## As1 Co1 O4 in C2/m
r²SCAN+U+rVV10 results
shear modulus: 61.6 GPa
Young's modulus: 150 GPa
Poisson ratio: 0.22
density: 5.36 g/cm³
hydrostatic bulk modulus: 41.8 GPa
universal anisotropy index: 19

## Ga7Al5 in C2/m
r²SCAN results
shear modulus: 8.8 GPa
Young's modulus: 25.5 GPa
Poisson ratio: 0.44
density: 5.12 g/cm³
hydrostatic bulk modulus: 67.3 GPa
universal anisotropy index: 2.6

## Au2 Ba1 Bi2 in P2₁/m
r²SCAN+rVV10 results
shear modulus: 19.1 GPa
Young's modulus: 52.0 GPa
Poisson ratio: 0.36
density: 11.1 g/cm³
hydrostatic bulk modulus: 63.9 GPa
universal anisotropy index: 0.60

## chalcopyrite CdSnP2 in I-42d
r²SCAN+rVV10 results
shear modulus: 31.1 GPa
Young's modulus: 80.9 GPa
Poisson ratio: 0.30
density: 4.82 g/cm³
hydrostatic bulk modulus: 67.5 GPa
universal anisotropy index: 0.77
experiment: density 4.86 g/cm³ (chalcopyrite, from lattice constants)

## Al1 Ba1 F1 O4 Sr2 in I4/mcm
r²SCAN results
shear modulus: 61.3 GPa
Young's modulus: 152 GPa
Poisson ratio: 0.24
density: 5.26 g/cm³
hydrostatic bulk modulus: 99.0 GPa
universal anisotropy index: 0.06

## As2 Cs2 Pd1 in Cmcm
r²SCAN+rVV10 results
shear modulus: 10.4 GPa
Young's modulus: 27.2 GPa
Poisson ratio: 0.30
density: 5.23 g/cm³
hydrostatic bulk modulus: 22.5 GPa
universal anisotropy index: 0.93

## Y4MnGa12 in Im-3m
r²SCAN results
shear modulus: 54.0 GPa
Young's modulus: 133 GPa
Poisson ratio: 0.23
density: 6.57 g/cm³
hydrostatic bulk modulus: 80.8 GPa
universal anisotropy index: 0.00

## ScPO₄·2H₂O in P2₁/c
r²SCAN results
shear modulus: 30.3 GPa
Young's modulus: 77.5 GPa
Poisson ratio: 0.28
density: 2.35 g/cm³
hydrostatic bulk modulus: 57.5 GPa
universal anisotropy index: 1.1
experiment: density 2.36 g/cm³ (kolbeckite)

## Sr4Ga3 in P-3
r²SCAN results
shear modulus: 12.1 GPa
Young's modulus: 31.3 GPa
Poisson ratio: 0.29
density: 3.90 g/cm³
hydrostatic bulk modulus: 25.1 GPa
universal anisotropy index: 0.73

## MgZn(SO4)2 in P21/c
r²SCAN results
shear modulus: 43.8 GPa
Young's modulus: 110 GPa
Poisson ratio: 0.26
density: 3.41 g/cm³
hydrostatic bulk modulus: 71.3 GPa
universal anisotropy index: 0.43

## Cr1 Fe1 Ir6 in P4/mmm
r²SCAN results
shear modulus: 186 GPa
Young's modulus: 464 GPa
Poisson ratio: 0.25
density: 19 g/cm³
hydrostatic bulk modulus: 306 GPa
universal anisotropy index: 0.41

## Bi1 Sc2 Te1 in R3̄m
r²SCAN+rVV10 results
shear modulus: 38.6 GPa
Young's modulus: 97.2 GPa
Poisson ratio: 0.26
density: 6.81 g/cm³
hydrostatic bulk modulus: 66.9 GPa
universal anisotropy index: 1.3

## Al4 Hf3 Ti2 in C2/m
r²SCAN results
shear modulus: 76.1 GPa
Young's modulus: 188 GPa
Poisson ratio: 0.23
density: 7.50 g/cm³
hydrostatic bulk modulus: 117 GPa
universal anisotropy index: 0.45

## Hg3 S1 Te2 in Cmc2₁
r²SCAN+rVV10 results
shear modulus: 12.8 GPa
Young's modulus: 35.3 GPa
Poisson ratio: 0.38
density: 7.84 g/cm³
hydrostatic bulk modulus: 47.5 GPa
universal anisotropy index: 0.40

## CoAl6Si2 in P-62m
r²SCAN results
shear modulus: 68.1 GPa
Young's modulus: 168 GPa
Poisson ratio: 0.23
density: 3.38 g/cm³
hydrostatic bulk modulus: 103 GPa
universal anisotropy index: 0.10

## Al2 Rh1 Ru1 in Fm3̄m
r²SCAN results
shear modulus: 133 GPa
Young's modulus: 332 GPa
Poisson ratio: 0.25
density: 8.13 g/cm³
hydrostatic bulk modulus: 221 GPa
universal anisotropy index: 0.01